DFT results

Task: estimate the DFT-r2SCAN result for LaNiB4 (space group I4/mmm).
Answer: interband part of Im ε(ω) at a photon energy of 3 eV 13 and interband part of Im ε(ω) at a photon energy of 5 eV 7.5

Task: estimate the DFT-r2SCAN result for Cu<sub>5</sub>Si (space group Cmmm).
Answer: interband part of Im ε(ω) at a photon energy of 0.5 eV 95, interband part of Im ε(ω) at a photon energy of 0.75 eV 29, interband part of Im ε(ω) at a photon energy of 1 eV 17, interband part of Im ε(ω) at a photon energy of 1.25 eV 11, interband part of Im ε(ω) at a photon energy of 1.5 eV 7.1 and interband part of Im ε(ω) at a photon energy of 2 eV 6.0

Q: What does DFT-r2SCAN give for NbNiCu (space group P6/mmm)?
A: The interband part of Im ε(ω) at a photon energy of 0.5 eV is 64, the interband part of Im ε(ω) at a photon energy of 0.75 eV is 35, the interband part of Im ε(ω) at a photon energy of 1 eV is 26, the interband part of Im ε(ω) at a photon energy of 1.25 eV is 31, the interband part of Im ε(ω) at a photon energy of 1.5 eV is 32 and the interband part of Im ε(ω) at a photon energy of 2 eV is 31.

Task: estimate the DFT-r2SCAN result for TaPd<sub>15</sub>Sn<sub>4</sub> (space group P4/mmm).
Answer: interband part of Im ε(ω) at a photon energy of 3 eV 14 and interband part of Im ε(ω) at a photon energy of 5 eV 6.4

Task: estimate the DFT-r2SCAN result for Pt<sub>5</sub>Al (space group Cmmm).
Answer: interband part of Im ε(ω) at a photon energy of 3 eV 14 and interband part of Im ε(ω) at a photon energy of 5 eV 5.1

Q: What does DFT-r2SCAN give for Mn<sub>3</sub>Cu<sub>4</sub>Ge<sub>2</sub> (space group P-62m)?
A: The interband part of Im ε(ω) at a photon energy of 0.5 eV is 62, the interband part of Im ε(ω) at a photon energy of 0.75 eV is 65, the interband part of Im ε(ω) at a photon energy of 1 eV is 48, the interband part of Im ε(ω) at a photon energy of 1.25 eV is 36, the interband part of Im ε(ω) at a photon energy of 1.5 eV is 28 and the interband part of Im ε(ω) at a photon energy of 2 eV is 17.

Task: estimate the DFT-r2SCAN result for HfCo<sub>2</sub>P<sub>2</sub> (space group I4/mmm).
Answer: interband part of Im ε(ω) at a photon energy of 3 eV 13 and interband part of Im ε(ω) at a photon energy of 5 eV 9.4

Q: What does DFT-r2SCAN give for Sc4SnN2S (space group P-6m2)?
A: The interband part of Im ε(ω) at a photon energy of 0.5 eV is 15, the interband part of Im ε(ω) at a photon energy of 0.75 eV is 20, the interband part of Im ε(ω) at a photon energy of 1 eV is 19, the interband part of Im ε(ω) at a photon energy of 1.25 eV is 34, the interband part of Im ε(ω) at a photon energy of 1.5 eV is 16 and the interband part of Im ε(ω) at a photon energy of 2 eV is 11.

Q: What does DFT-r2SCAN give for LaSc<sub>2</sub>Au<sub>4</sub>Zn (space group R-3m)?
A: The interband part of Im ε(ω) at a photon energy of 3 eV is 7.5 and the interband part of Im ε(ω) at a photon energy of 5 eV is 9.0.

Q: What does DFT-r2SCAN give for Pd<sub>3</sub>PtSe<sub>4</sub> (space group P4<sub>2</sub>/m)?
A: The interband part of Im ε(ω) at a photon energy of 0.5 eV is 2.2, the interband part of Im ε(ω) at a photon energy of 0.75 eV is 7.2, the interband part of Im ε(ω) at a photon energy of 1 eV is 17, the interband part of Im ε(ω) at a photon energy of 1.25 eV is 23, the interband part of Im ε(ω) at a photon energy of 1.5 eV is 24 and the interband part of Im ε(ω) at a photon energy of 2 eV is 17.

Q: What does DFT-r2SCAN give for CaPd<sub>8</sub>Ga<sub>4</sub> (space group I4/mmm)?
A: The interband part of Im ε(ω) at a photon energy of 0.5 eV is 102, the interband part of Im ε(ω) at a photon energy of 0.75 eV is 58, the interband part of Im ε(ω) at a photon energy of 1 eV is 37, the interband part of Im ε(ω) at a photon energy of 1.25 eV is 28, the interband part of Im ε(ω) at a photon energy of 1.5 eV is 21 and the interband part of Im ε(ω) at a photon energy of 2 eV is 15.

Task: estimate the DFT-r2SCAN result for Mg<sub>2</sub>Rh<sub>2</sub>Ga<sub>3</sub> (space group C2/m).
Answer: interband part of Im ε(ω) at a photon energy of 0.5 eV 69, interband part of Im ε(ω) at a photon energy of 0.75 eV 46, interband part of Im ε(ω) at a photon energy of 1 eV 36, interband part of Im ε(ω) at a photon energy of 1.25 eV 26, interband part of Im ε(ω) at a photon energy of 1.5 eV 18 and interband part of Im ε(ω) at a photon energy of 2 eV 13

Q: What does r2SCAN+rVV10 give for C18H16BrS8 (space group P-1)?
A: The interband part of Im ε(ω) at a photon energy of 3 eV is 2.9 and the interband part of Im ε(ω) at a photon energy of 5 eV is 1.4.

Q: What does DFT-r2SCAN give for ScZr<sub>2</sub>Cu<sub>4</sub>Si<sub>4</sub> (space group Immm)?
A: The interband part of Im ε(ω) at a photon energy of 3 eV is 18 and the interband part of Im ε(ω) at a photon energy of 5 eV is 10.

Task: estimate the r2SCAN+rVV10 result for BaPtAuBi<sub>2</sub> (space group P2<sub>1</sub>/m).
Answer: interband part of Im ε(ω) at a photon energy of 3 eV 12 and interband part of Im ε(ω) at a photon energy of 5 eV 8.0

Q: What does DFT-r2SCAN give for GdPuMn2As2O2 (space group P4mm)?
A: The interband part of Im ε(ω) at a photon energy of 0.5 eV is 3.9, the interband part of Im ε(ω) at a photon energy of 0.75 eV is 3.0, the interband part of Im ε(ω) at a photon energy of 1 eV is 3.9, the interband part of Im ε(ω) at a photon energy of 1.25 eV is 3.8, the interband part of Im ε(ω) at a photon energy of 1.5 eV is 4.0 and the interband part of Im ε(ω) at a photon energy of 2 eV is 6.6.

Task: estimate the DFT-r2SCAN result for Nb<sub>2</sub>AuAl (space group P4/mmm).
Answer: interband part of Im ε(ω) at a photon energy of 0.5 eV 96, interband part of Im ε(ω) at a photon energy of 0.75 eV 43, interband part of Im ε(ω) at a photon energy of 1 eV 33, interband part of Im ε(ω) at a photon energy of 1.25 eV 28, interband part of Im ε(ω) at a photon energy of 1.5 eV 24 and interband part of Im ε(ω) at a photon energy of 2 eV 18

Q: What does DFT-r2SCAN give for Sc<sub>3</sub>Au<sub>4</sub>Al<sub>7</sub> (space group C2/m)?
A: The interband part of Im ε(ω) at a photon energy of 0.5 eV is 66, the interband part of Im ε(ω) at a photon energy of 0.75 eV is 52, the interband part of Im ε(ω) at a photon energy of 1 eV is 44, the interband part of Im ε(ω) at a photon energy of 1.25 eV is 35, the interband part of Im ε(ω) at a photon energy of 1.5 eV is 29 and the interband part of Im ε(ω) at a photon energy of 2 eV is 20.

Task: estimate the DFT-r2SCAN result for Sc<sub>3</sub>Ni<sub>4</sub>B<sub>4</sub>C<sub>3</sub> (space group I4/mmm).
Answer: interband part of Im ε(ω) at a photon energy of 3 eV 12 and interband part of Im ε(ω) at a photon energy of 5 eV 7.8

Q: What does DFT-r2SCAN give for TiNiPtAl (space group F-43m)?
A: The interband part of Im ε(ω) at a photon energy of 3 eV is 20 and the interband part of Im ε(ω) at a photon energy of 5 eV is 8.4.

Task: estimate the r2SCAN+rVV10 result for YbMn2Sb2 (space group P-3m1).
Answer: interband part of Im ε(ω) at a photon energy of 0.5 eV 12, interband part of Im ε(ω) at a photon energy of 0.75 eV 8.9, interband part of Im ε(ω) at a photon energy of 1 eV 5.9, interband part of Im ε(ω) at a photon energy of 1.25 eV 5.2, interband part of Im ε(ω) at a photon energy of 1.5 eV 5.8 and interband part of Im ε(ω) at a photon energy of 2 eV 9.5

Q: What does DFT-r2SCAN give for NaSr<sub>3</sub>Mg<sub>8</sub> (space group R3m)?
A: The interband part of Im ε(ω) at a photon energy of 0.5 eV is 77, the interband part of Im ε(ω) at a photon energy of 0.75 eV is 52, the interband part of Im ε(ω) at a photon energy of 1 eV is 33, the interband part of Im ε(ω) at a photon energy of 1.25 eV is 24, the interband part of Im ε(ω) at a photon energy of 1.5 eV is 16 and the interband part of Im ε(ω) at a photon energy of 2 eV is 7.1.

Task: estimate the DFT-r2SCAN result for Ta<sub>2</sub>Rh<sub>5</sub>Pt (space group Pbam).
Answer: interband part of Im ε(ω) at a photon energy of 3 eV 40 and interband part of Im ε(ω) at a photon energy of 5 eV 10

Q: What does DFT-r2SCAN give for Sr<sub>3</sub>In<sub>4</sub>Ga<sub>2</sub> (space group C2/m)?
A: The interband part of Im ε(ω) at a photon energy of 0.5 eV is 41, the interband part of Im ε(ω) at a photon energy of 0.75 eV is 33, the interband part of Im ε(ω) at a photon energy of 1 eV is 21, the interband part of Im ε(ω) at a photon energy of 1.25 eV is 25, the interband part of Im ε(ω) at a photon energy of 1.5 eV is 25 and the interband part of Im ε(ω) at a photon energy of 2 eV is 27.

Task: estimate the r2SCAN+rVV10 result for CuPd2Te6 (space group P-31m).
Answer: interband part of Im ε(ω) at a photon energy of 3 eV 5.1 and interband part of Im ε(ω) at a photon energy of 5 eV 4.0

Task: estimate the DFT-r2SCAN result for Rh4CuGe2 (space group R-3m).
Answer: interband part of Im ε(ω) at a photon energy of 3 eV 12 and interband part of Im ε(ω) at a photon energy of 5 eV 8.0

Task: estimate the DFT-r2SCAN result for ZrW<sub>2</sub>B<sub>4</sub> (space group Immm).
Answer: interband part of Im ε(ω) at a photon energy of 3 eV 14 and interband part of Im ε(ω) at a photon energy of 5 eV 12

Task: estimate the DFT-r2SCAN result for Ta<sub>3</sub>As (space group I-4).
Answer: interband part of Im ε(ω) at a photon energy of 0.5 eV 84, interband part of Im ε(ω) at a photon energy of 0.75 eV 62, interband part of Im ε(ω) at a photon energy of 1 eV 46, interband part of Im ε(ω) at a photon energy of 1.25 eV 36, interband part of Im ε(ω) at a photon energy of 1.5 eV 31 and interband part of Im ε(ω) at a photon energy of 2 eV 24

Task: estimate the DFT-r2SCAN result for MgPdPt<sub>2</sub> (space group P4/mmm).
Answer: interband part of Im ε(ω) at a photon energy of 0.5 eV 48, interband part of Im ε(ω) at a photon energy of 0.75 eV 42, interband part of Im ε(ω) at a photon energy of 1 eV 39, interband part of Im ε(ω) at a photon energy of 1.25 eV 28, interband part of Im ε(ω) at a photon energy of 1.5 eV 26 and interband part of Im ε(ω) at a photon energy of 2 eV 18

Task: estimate the DFT-r2SCAN result for AgAu<sub>3</sub>InGa (space group P2<sub>1</sub>/m).
Answer: interband part of Im ε(ω) at a photon energy of 3 eV 8.5 and interband part of Im ε(ω) at a photon energy of 5 eV 4.0

Q: What does DFT-r2SCAN give for V5GaAl2 (space group I4/mmm)?
A: The interband part of Im ε(ω) at a photon energy of 0.5 eV is 72, the interband part of Im ε(ω) at a photon energy of 0.75 eV is 52, the interband part of Im ε(ω) at a photon energy of 1 eV is 36, the interband part of Im ε(ω) at a photon energy of 1.25 eV is 32, the interband part of Im ε(ω) at a photon energy of 1.5 eV is 29 and the interband part of Im ε(ω) at a photon energy of 2 eV is 22.

Task: estimate the DFT-r2SCAN result for La<sub>3</sub>Pd<sub>7</sub>Si<sub>4</sub> (space group C2/m).
Answer: interband part of Im ε(ω) at a photon energy of 0.5 eV 69, interband part of Im ε(ω) at a photon energy of 0.75 eV 44, interband part of Im ε(ω) at a photon energy of 1 eV 30, interband part of Im ε(ω) at a photon energy of 1.25 eV 24, interband part of Im ε(ω) at a photon energy of 1.5 eV 21 and interband part of Im ε(ω) at a photon energy of 2 eV 17